Computed values

formula  symmetry  case  functional  remark  result
L12 TiIr3  #221  (111) facet, 6.6 Å thick film  r²SCAN  -  surface energy 2.7 J/m2
In8Al  I4/mmm  (100) surface, 20.3 Å film  HISS  -  workfunction 4.0 eV
TiRhPdGa  #119  neutral titanium-on-gallium antisite, 32-atom supercell  HSE12s  doubtful: the average over energy may be far from the value at the Fermi level itself, and can even change the other way  average DOS within approximately ±0.4 eV of the Fermi level 0.321 states/eV per atom
LaCo2  #191  (11-20) facet, 5.8 Å thick film  PBEsol+SOC  -  magnetization M 0.8 μB per atom
Hf3Zn2  #123  (110) facet, 9.1 Å thick film  r2SCAN+SOC  -  workfunction 4.3 eV
Cs2In2As2O  #12  (010) facet, 4.3 Å thick film  r²SCAN  -  IP 2.6 eV
EuFe2Si2  #139  ruthenium-for-iron substitution, 1/10 substitution  HSE  -  average DOS within approximately ±0.4 eV of the Fermi level 0.392 states/eV per atom; near-EF spin polarization 38.28 %; M_tot per cell 56.78 Bohr magnetons; largest local spin magnetic moment μ_spin 6.862 Bohr magnetons
Tl2HgSnTe4  I-42m  (100) surface, 16.8 Å film  GGA-PBEsol  -  surface energy 0.2 J/m2
TaNb4CN4  #107  (110) facet, 8.8 Å thick film  r²SCAN  -  ⟨dNN⟩ 2.153 Å; distance between the top and bottom atomic planes of the slab 7.120 Å; smallest interatomic separation 2.097 Å
LiAgMn2Zr2S8  #44  -  B1WC  not the ground state  magnetization M 0.6 μB per atom
In5Ga2As2Sb5  #160  neutral missing antimony atom (site 2 of 5), 42-site supercell, all Δμ = 0 relative to the elemental phases  r²SCAN  -  ΔEf 2.8 eV
LaRhSn2  #63  (100) facet, 4.5 Å thick film  HSE12s  -  average DOS within approximately ±0.2 eV of the Fermi level 0.486 states/eV per atom